Task: estimate the BEEF-vdW result for ordered Nb$_{3}$Al$_{0.5}$Ga$_{0.5}$ (space group Amm2, No. 38).
Answer: electronic DOS in a window of about ±0.2 eV centered on the Fermi energy 0.606 states/eV per atom